{"formula": "Mo2 Se1 Te3", "sg": "P3m1", "case": "neutral missing Mo atom (v_Mo) (next to 6 Te), 24-atom cell, chemical potentials of the pure elements", "xc": "MACE-MPA-0 (machine-learned potential)", "remark": "doubtful: it includes the strain energy of another functional's geometry", "formation enthalpy [eV]": 2.10}
{"formula": "C1 In1 Ti2", "sg": "P63/mmc", "case": "neutral C interstitial (C_i), 32-atom cell, chemical potentials of the pure elements", "xc": "DFT (PBE)", "remark": "doubtful: it includes the strain energy of another functional's geometry", "formation enthalpy [eV]": 2.89}
{"formula": "C3 N3 Nb5 Ti1", "sg": "Cm", "case": "O incorporated on the C sublattice (O_C) (site 2 of 3), with 16.7% oxygen", "xc": "DFT (PBEsol)", "electronic density of states near the Fermi level (within about 0.4 eV) [states/eV per atom]": 0.378}
{"formula": "Cd1 Se1 Sn1 Te1", "sg": "R3m", "case": "neutral Sn-on-Se antisite defect (Sn_Se), 28-atom simulation cell", "xc": "DFT (PBE)", "electronic density of states near the Fermi level (within about 0.4 eV) [states/eV per atom]": 0.234}